Within MACE-MPA-0 (machine-learned potential), Sn5C4O (Immm) (-3% biaxial strain in the (001) plane) is found to have a V/N of 13.3 Å^3/atom.
monoclinic Ti5Pt (#12) was studied in PBEsol, where its density equals 7.563 g/cc, its average nearest-neighbor distance ⟨dNN⟩ equals 2.704 angstrom, its a-axis lattice constant equals 10.01 angstrom, its b-axis lattice constant equals 3.104 angstrom, its c-axis length equals 6.521 angstrom and its interaxial angle β in the conventional cell equals 109.7 °.
Within PBEsol, tetragonal Pb7Bi3O2 (#139) (remark: doubtful) is found to have a density of states within about 0.4 eV of the Fermi energy of 0.328 states/eV per atom.
Within SCAN, monoclinic Ba2In2O5 (barium indate) (#12) is found to have an effective mass of electrons of 0.32 m₀.
Within B1WC, monoclinic TlH2N (#11) (+1% (001) biaxial strain) (remark: doubtful: a label or description may not fit the structure that was computed) is found to have a calculated minimum direct band gap of 1.862 eV.
cubic CO2 (carbon dioxide) (#205) (+1.5% uniaxial deformation along [110]) was studied in r²SCAN+D3(BJ), where its effective mass of electrons equals 0.70 m₀.
Cr7Ru (I4/mmm) was studied in MACE-MPA-0 (machine-learned potential), where its V/N equals 12.1 Å^3/atom.
Within LDA, tetragonal GaAl4N5 (#87) (uniaxial strain ∥ [100]: -4.5%, transverse dimensions constant) is found to have a calculated band-gap energy of 3.36 eV.
LiZnInSe3 (Cm) was studied in MACE-MPA-0+D3(BJ) (machine-learned potential), where its formation energy from the elements equals -0.81 eV atom⁻¹.
rhombohedral Ti2WCo6Ni3 (#160) was studied in PBEsol (remark: without LO-TO splitting), where its highest phonon wavenumber at q = 0 (without LO–TO splitting) equals 310 cm-1.
orthorhombic CuAu3Ag2In4Sn2 (#25) was studied in r2SCAN, where its V/N equals 22.4 Å^3/atom.
tetragonal MgHg2ZnTe4 (#115) (+1% uniaxial deformation along [001]) was studied in r²SCAN+rVV10+SOC, where its effective mass of electrons equals 0.06 m₀.